Calculated properties

crystal & case & method & average AIM (Bader) charge of Er [e] & average AIM (Bader) charge of Zr [e] & average AIM (Bader) charge of O [e] \\
\hline
polar orthorhombic (Pca21) ZrO2 with Er on 6.25% of the cation sites and compensating vacancies on 1.56% of the O sites & clamped to the polar phase's (111) plane at 0% biaxial strain, in its own lowest orientation, one quasi-random Zr30Er2O63 cell & r²SCAN+rVV10 & 2.20 & 2.69 & -1.35 \\